Simulation summary

Compound, Symmetry, Functional, Remark, Result
Sc₂H₃Cl₂, R3̄m, r2SCAN+rVV10, -, width of the hyperbolic range of photon energy 0.47 eV; chroma C* 1; lightness L* 53; redness a* 1; yellowness b* 0.00; least plasma energy over polarisations 0.57 eV
CsLiN₆, I4̄2d, r2SCAN+rVV10, -, net magnetic moment 0.00 μB per atom
BiIrRhSb, P3m1, PBEsol, -, calculated band gap 0.00 eV
lead metatantalate, P4/m, HSE06, -, formation energy -2.58 eV per atom
Sn₈Ir₄Mo₃, P3̄m1, r2SCAN, -, density 11.28 g/cm³; energy above competing phases 134 meV/atom; cohesive energy 4.83 eV/atom; states at Fermi level 0.40 per eV per atom
GaTl₂RbF₆, Fm3̄m, r2SCAN, -, net magnetic moment 0.00 μB per atom
NaLi2Cu2S3, R-3m, r2SCAN, -, width of the clear window above the lowest plasmon 2.31 eV; width of the hyperbolic range of photon energy 0.83 eV; chroma C* 10; lightness L* 31; redness a* -1; yellowness b* -10
dimercury sulfate, P2/c, r2SCAN, with a line 83% as strong at 182 cm⁻¹, strongest Raman line between 120 and 400 cm⁻¹ 138 cm⁻¹